HfSiO4 (I41/amd), Si on Hf's site next to interstitial H, charge 0, spin 1/2, about C1 symmetry, nucleus: O with 1 H at 0.98 Å, 1 Si at 1.64 Å and 1 Hf at 2.28 Å, 2.87 Å from the atom with the most spin
functional: HSE06
remark: this charge is never the stable one
isotropic ¹⁷O hyperfine coupling a: -39.1 MHz
axial ¹⁷O hyperfine coupling b (A∥ = a + 2b): -4.79 MHz
quadrupole coupling eQVzz/h of ¹⁷O: -6.35 MHz
field-gradient asymmetry η: 0.86
net spin on the atom (in its Voronoi cell): 0.026 electrons
net s spin on the atom (in its PAW sphere): 0.004 electrons

adsorbed N2H4 on Ir(211) bearing 1.6 preadsorbed 1,1,1,5,5,5-hexafluoroacetylacetonate (hfac) groups per nm², 1.82 nm² cell, hfac: hexafluoroacetylacetonate
functional: RPBE//rev-vdW-DF2
remark: the same calculation in rev-vdW-DF2 missed its lab check on clean surfaces; the clean surface's cell may differ in width
change in adsorption energy from the clean surface (positive if weaker): -0.70 eV

hydroxylated monoclinic HfO2(-111), with 2.3 terminal OH and 2.3 bridging OH per nm², reaction O-H* + O-Si(SiCl3)Cl2* → (O)2Si(SiCl3)Cl* + HCl (later ligand exchange; following O-H* + Si2Cl6 → O-Si(SiCl3)Cl2* + HCl; the grafted Si is bonded to one OH of the surface; SiCl3 = trichlorosilyl), 1.31 nm² cell
functional: HSE06-D3(BJ)//r²SCAN+rVV10
remark: a surface group had already gained or lost an atom, unlike in the equation; the starting fragment isn't quite the equation's
calculated gap of the thin slab with its surface states (before the step): 5.58 eV
highest occupied level of the slab (before the step, relative to vacuum): -7.79 eV
lowest unoccupied level of the slab (before the step, relative to vacuum): -2.22 eV
calculated gap of the thin slab with its surface states (after the step, with any gaseous product gone): 5.50 eV
highest occupied level of the slab (after the step, with any gaseous product gone, relative to vacuum): -7.89 eV
lowest unoccupied level of the slab (after the step, with any gaseous product gone, relative to vacuum): -2.40 eV

Al3Sc (Pm-3m), L12 structure, in shear on (001) along [110], other stresses relaxed
functional: r2SCAN
remark: past the first instability in r2SCAN
stiffness of the softest long-wavelength acoustic wave (at 24.5% shear strain): 0.0 GPa

diffusion of W along the (10-13)[1-210] symmetric tilt GB in hcp Ru
functional: PBEsol
remark: the same calculation in r2SCAN missed its lab check
activation energy including any defect formation (along [1-210]): 3.53 eV
activation energy including any defect formation (along [30-3-2]): 5.28 eV
activation energy in the easiest direction minus the bulk's: -2.03 eV
activation energy in the easiest direction minus the bulk's, plus the segregation energy: -2.34 eV

amorphous In-Ga-Zn-O (In:Ga:Zn = 2:3:1), Ga atom (bonded to 4 O; 3.42 Å from the defect) at an O vacancy (charge +2; the missing O was bonded to 1 In, 2 Ga and 1 Zn; nearest metals In at 2.0 Å, Ga at 2.0 Å, Zn at 2.2 Å, Ga at 2.4 Å and Ga at 3.4 Å)
functional: HSE06 on r²SCAN geometries
remark: such values missed their lab check; a learned potential made the glass; includes a lasting rearrangement of the glass
quadrupole coupling C_Q of ⁷¹Ga: 29.7 MHz

monoclinic ZrO2, N in an interstitial position (N(i)), M_tot = 1 μ_B at q = +4, M_tot = 0 μ_B at q = +3, metastable state at q = +3
functional: HISS
remark: one charge is never the lowest (negative U); the host also self-traps holes; such values missed their lab check
vertical photoionization energy (hole release from charge +4): 3.30 eV

OH-terminated amorphous SiO2 (4.1 OH/nm²), reaction O-SiHCl2* + H2O → O-SiHCl(OH)* + HCl (co-reactant's ligand exchange; following O-H* + SiHCl3 → O-SiHCl2* + HCl; the grafted Si is bonded to one O of the surface), slab model with a 1.45 nm² lateral cell
functional: RPBE//r²SCAN+rVV10
remark: r2SCAN+rVV10 missed its lab check on barriers; one patch of a glass that a learned potential made
activation barrier (largest rise from a minimum to a saddle): 0.79 eV
transition-state energy (relative to the separated reactants): 0.64 eV
reverse barrier (largest rise from a minimum to a saddle): 0.92 eV